[r2SCAN meta-GGA] C15 BiAu2, structure optimized with r2SCAN: ballistic conductance per area (across the (001) plane) = 0.319 ×10¹⁵ S/m², ballistic conductance per area (across the (110) plane) = 0.334 ×10¹⁵ S/m², ballistic conductance per area (across the (111) plane) = 0.331 ×10¹⁵ S/m²
[LAK] eta-AuSn4 (Ccce), r2SCAN structure, axes c < a < b: ballistic conductance per area (across the (001) plane) = 0.464 ×10¹⁵ S/m², ballistic conductance per area (across the (100) plane) = 0.519 ×10¹⁵ S/m², ballistic conductance per area (across the (010) plane) = 0.464 ×10¹⁵ S/m², ballistic conductance per area (across the (110) plane) = 0.521 ×10¹⁵ S/m², ballistic conductance per area (across the (101) plane) = 0.495 ×10¹⁵ S/m², ballistic conductance per area (across the (011) plane) = 0.476 ×10¹⁵ S/m²